Formula	Case	Functional	Remark	Quadrupole coupling C_Q of ¹⁷O [MHz]
a-InZnO (In:Zn = 1:2)	O atom (bonded to 1 In and 3 Zn; 2.74 Å from the defect) at an O vacancy holding one H (charge -1; as H on metal; the missing O was bonded to 4 Zn; nearest metals Zn at 1.8 Å, Zn at 1.8 Å, Zn at 2.0 Å, Zn at 2.1 Å and Zn at 2.9 Å)	HSE06 on r²SCAN geometries	such values missed their lab check; a learned potential made the glass; it may ionize in a larger cell; metals trap two of the electrons, and in HSE06 such forms are almost never as stable as charge +1	1.46
amorphous indium gallium zinc oxide with an atomic ratio of In:Ga:Zn = 2:3:1	O atom (bonded to 2 Ga and 1 Zn; 3.50 Å from the defect) at interstitial H (charge -1; as a hydroxyl; nearest metals Ga at 2.5 Å, In at 2.7 Å, Ga at 2.9 Å, In at 2.9 Å and Ga at 3.1 Å)	HSE06 on r²SCAN geometries	such values missed their lab check; a learned potential made the glass; metals trap two of the electrons, and in HSE06 such forms are almost never as stable as charge +1	6.31